{"compound": "Ir2Si", "space_group": "P-62m", "method": "SG4", "V/N [Å³ per atom]": 13.8}
{"compound": "HfTa2Nb2", "space_group": "C2/m", "system": "fixed TiTa2Nb2 cell", "method": "r2SCAN", "mean NN distance [angstrom]": 2.814, "avg. NN distance at the Hf site (14 neighbors) [angstrom]": 3.048}
{"compound": "Sc2ZrInO", "space_group": "P4/mmm", "method": "r2SCAN", "electronic DOS in a window of about ±0.4 eV centered on the Fermi energy [states/eV per atom]": 0.707}
{"compound": "Be2HgZn3O6", "space_group": "P3m1", "method": "HSE06", "calculated direct band gap [eV]": 1.195, "hole effective mass (harmonic mean over directions) [m₀]": 1.005}
{"compound": "NaAgCd4Ga2Se8", "space_group": "Pm", "method": "HSE06", "formation enthalpy [eV per atom]": -0.77}
{"compound": "SrFe2O6", "space_group": "P-31m", "system": "fixed SrRu2O6 cell", "method": "LDA", "magnetic moment per atom [Bohr magnetons per atom]": 0.65}
{"compound": "ScGaAl2N4", "space_group": "P3m1", "method": "PBEsol", "electron effective mass [m₀]": 0.93}
{"compound": "TiSiC2", "space_group": "R3m", "system": "under biaxial strain of +1% in the (0001) plane", "method": "HSE06", "V/N [Å³ per atom]": 11.8}
{"compound": "VRuIrGa", "space_group": "F-43m", "system": "3 GPa", "method": "r2SCAN", "lattice parameter a [angstrom]": 5.991, "density ρ [g/cm³]": 12.79, "mean NN distance [angstrom]": 2.594, "shortest V nearest-neighbour distance [angstrom]": 2.594, "longest V–X distance (X = first-shell neighbor) [angstrom]": 2.594, "relative change in volume ΔV/V0 [%]": -1.127}
{"compound": "YLaAgCu", "space_group": "F-43m", "method": "PET-OMat-S (machine-learned potential)", "remark": "without LO-TO splitting", "highest phonon wavenumber at q = 0 (without LO–TO splitting) [1/cm]": 122}
{"compound": "Bi2S2BrI", "space_group": "Pmm2", "method": "HSE06+D3", "V/N [Å³ per atom]": 33.9}
{"compound": "KRb2InF4", "space_group": "Pm", "method": "LDA", "calculated band-gap energy [eV]": 2.87}
{"compound": "TaW2Ti", "space_group": "C2/m", "method": "HSE06", "remark": "without LO-TO splitting", "highest phonon wavenumber at q = 0 (without LO–TO splitting) [1/cm]": 262}
{"compound": "In2Al2PAs3", "space_group": "P-4m2", "method": "PET-OMAD-S (machine-learned potential)", "formation enthalpy [eV per atom]": -0.31}
{"compound": "zinc-blende magnesium selenide", "system": "under biaxial strain of +3% in the (001) plane", "method": "LDA", "remark": "without LO-TO splitting", "highest phonon wavenumber at q = 0 (without LO–TO splitting) [1/cm]": 278}
{"compound": "Nb2CuAg3", "space_group": "P-6m2", "method": "r2SCAN", "electronic DOS in a window of about ±0.4 eV centered on the Fermi energy [states/eV per atom]": 0.360, "maximum zone-centre vibrational frequency of the computational cell [1/cm]": 227.6, "ΔH_mix relative to NbCu2 (P6/mmm) and NbAg2 (P6/mmm) [meV atom⁻¹]": 39.40}
{"compound": "YGaN2", "space_group": "P-4m2", "system": "+1% axial strain along [100] at fixed cross-section", "method": "GLLB-SC", "calculated direct band gap [eV]": 2.663}
{"compound": "MoPt3", "space_group": "Pm-3m", "method": "TM", "V/N [Å³ per atom]": 15.2}
{"compound": "YNbO4", "space_group": "Cmcm", "method": "HSE06+BSE", "binding energy of the lowest Q = 0 exciton [eV]": 1.116, "lowest bright exciton energy [eV]": 4.786, "index of refraction at 589 nm (excitons included)": 1.974}
{"compound": "Ta2MnFeRu4", "space_group": "I4/mmm", "method": "PBEsol", "remark": "without LO-TO splitting", "highest phonon wavenumber at q = 0 (without LO–TO splitting) [1/cm]": 257}
{"compound": "Al4N3Sb", "space_group": "Pm", "method": "r2SCAN", "lowest ω_opt(Γ) (< 0 if imaginary) [1/cm]": 97.57}
{"compound": "Ba4Zr3PbO12", "space_group": "Im-3m", "method": "SevenNet-l3i5 (machine-learned potential)", "polycrystalline shear modulus in the Voigt-Reuss-Hill approximation [GPa]": 80.23, "VRH-averaged elastic modulus E [GPa]": 202.8, "c11 [GPa]": 263.9, "c12 [GPa]": 83.09, "c44 [GPa]": 74.07, "Hill-averaged Poisson ratio": 0.264}
{"compound": "Al6P2AsSb3", "space_group": "P3m1", "method": "HSE06", "V/N [Å³ per atom]": 25.1}
{"compound": "SiGe4C", "space_group": "P3m1", "system": "+2.25% axial strain in the [1-100] direction", "method": "r2SCAN", "electronic DOS in a window of about ±0.2 eV centered on the Fermi energy [states/eV per atom]": 0.072, "E_strain [meV atom⁻¹]": 3.951, "σ (uniaxial, tension positive) [GPa]": 3.014}